Simulation summary

| Crystal | Space group | Method | Remark | ω_max(Γ) [cm^-1] |
|---|---|---|---|---|
| tetragonal Au4 Li3 Zn1 | P4/mmm, No. 123 | PET-MAD-S 1.6 (machine-learned potential) | without LO-TO splitting | 416 |
| BaSn2N2 | R-3m | rev-vdW-DF2 | without LO-TO splitting | 449 |